MnTe (P63/mmc): theory against experiment

Direct gap
- calculated, r2SCAN: 0.87 eV
- calculated, rSCAN: 0.82 eV
- expt.: 1.3 eV (smallest direct gap, NiAs type, approximate)